Calculated properties

Formula  Space group  Case  Theory  Remark  Result
Nb4PbGaC2  P-6m2  -  TPSS  -  density of states N(E) averaged over approximately E_F ± 0.2 eV 0.464 states/eV per atom
Al2 Ca1 Sb1  P4/mmm  at the lattice parameters of CaIn2Sb  hybrid DFT (HSE06)  doubtful  average v_F 7.137 10⁵ m/s
Ba1 Ca1 O12 Sr2 Ti2 Zr2  R3m  -  MACE-MPA-0 (machine-learned potential)  -  enthalpy of formation -3.29 eV atom⁻¹
BT2  Pnma  (100) in-plane biaxial strain of +1.5%  DFT (r2SCAN)  -  effective mass of electrons 2.22 m0
C4 Co1 N4 Se4 Zn1  I-4  -  HISS  -  calculated energy gap 4.07 eV
Ta2SiGe3  C2  -  PET-OMAD-S (machine-learned potential)  without LO-TO splitting  highest Γ-point phonon frequency 348 1/cm
Ca2 O6 Rh1 Zn1  C2/m  P = 2.5 GPa  MGGAC  -  net magnetic moment μ 0.30 μ_B/atom
MgCdHfO4  Imma  -  hybrid DFT (HSE06)  doubtful: it includes the strain energy of another functional's geometry  enthalpy of formation -2.72 eV atom⁻¹
Ag4 In1 Sc5  P4/mmm  -  mBEEF  -  volume per atom 20.6 Å³/atom
Ca2 Ga4 Na1  Immm  (100) in-plane biaxial strain of -1.5%  DFT (r2SCAN)  -  volume per atom 23.9 Å³/atom
As2 Co1 Ru1  P2_1/m  -  DFT (r2SCAN)  -  density of states N(E) averaged over approximately E_F ± 0.2 eV 0.328 states/eV per atom
krypton(II) fluoride  Fm-3m  -  PET-MAD-S 1.6 (machine-learned potential)  doubtful: it includes the strain energy of another functional's geometry  relative energy E_rel (reference: P42/mnm structure) 768.6 meV atom⁻¹